Simulation summary

Calculations on a Cl atom (bonded to Ta, and to Zr of the surface) of intact adsorbed TaCl5 on hydroxylated monoclinic ZrO₂(1̄11) surface (4.5 bridging OH/nm²) (θ = 0.75 nm⁻²) with r2SCAN+rVV10 (remark: a bond of the surface opens) yield a bond length d(Cl-Ta) of 2.53 Å, a r(Cl_ads–Zr_surf) of 2.80 Å and a perpendicular height above the outermost heavy atom of the adsorbate-free substrate of 1.5 Å.